## gaseous SbH2(SiH3), name: dihydrido(silyl)antimony
ωB97M-V without VV10//ωB97X-D3(BJ) results
remark: not checked against measurements
electronic contribution to the mean static polarizability: 11.5 Å³

## gaseous Hf(OMe)4, name: tetramethoxohafnium
ωB97M-V without VV10//ωB97X-D3(BJ) results
remark: not checked against measurements
electronic contribution to the mean static polarizability: 16.7 Å³

## gaseous Ga(O2CH)3, name: tris(formato)gallium
ωB97M-V without VV10//ωB97X-D3(BJ) results
remark: not checked against measurements
electronic contribution to the mean static polarizability: 10.9 Å³

## gaseous IrCp(NMe3), name: (cyclopentadienyl)(trimethylamine)iridium
ωB97M-V without VV10//ωB97X-D3(BJ) results
remark: not checked against measurements
electronic contribution to the mean static polarizability: 21.2 Å³

## gaseous SiO(OH)2, name: dihydroxooxosilicon
ωB97M-V without VV10//ωB97X-D3(BJ) results
remark: not checked against measurements
electronic contribution to the mean static polarizability: 5.14 Å³

## gaseous Zn(OMe), name: methoxozinc
ωB97M-V without VV10//ωB97X-D3(BJ) results
remark: not checked against measurements
electronic contribution to the mean static polarizability: 8.05 Å³

## gaseous Ni(NMe2), name: (dimethylamido)nickel
ωB97M-V without VV10//ωB97X-D3(BJ) results
remark: not checked against measurements
electronic contribution to the mean static polarizability: 11.5 Å³

## gaseous Ta(O)Me2, name: dimethyloxotantalum
ωB97M-V without VV10//ωB97X-D3(BJ) results
remark: not checked against measurements
electronic contribution to the mean static polarizability: 11.3 Å³

## gaseous PbCl4, name: lead tetrachloride
ωB97M-V without VV10//ωB97X-D3(BJ) results
remark: not checked against measurements
electronic contribution to the mean static polarizability: 15.5 Å³

## gaseous Ga(NHMe)3, name: tris(methylamido)gallium
ωB97M-V without VV10//ωB97X-D3(BJ) results
remark: not checked against measurements
electronic contribution to the mean static polarizability: 13.8 Å³

## gaseous AlH(NEtMe2), name: (ethyldimethylamine)hydridoaluminium
ωB97M-V without VV10//ωB97X-D3(BJ) results
remark: not checked against measurements
electronic contribution to the mean static polarizability: 16.6 Å³

## gaseous GeMe3(NMe2), name: (dimethylamino)trimethylgermane
ωB97M-V without VV10//ωB97X-D3(BJ) results
remark: not checked against measurements
electronic contribution to the mean static polarizability: 15.4 Å³

## gaseous InMe(CF3), name: methyl(trifluoromethyl)indium
ωB97M-V without VV10//ωB97X-D3(BJ) results
remark: not checked against measurements
electronic contribution to the mean static polarizability: 11.2 Å³

## gaseous ZnCpMe, name: (cyclopentadienyl)(methyl)zinc
ωB97M-V without VV10//ωB97X-D3(BJ) results
remark: not checked against measurements
electronic contribution to the mean static polarizability: 13.6 Å³

## gaseous Zn(NHMe), name: (methylamido)zinc
ωB97M-V without VV10//ωB97X-D3(BJ) results
remark: not checked against measurements
electronic contribution to the mean static polarizability: 9.22 Å³

## gaseous SiH(NsBu2), name: (di-sec-butylamido)hydridosilicon
ωB97M-V without VV10//ωB97X-D3(BJ) results
remark: not checked against measurements
electronic contribution to the mean static polarizability: 20.8 Å³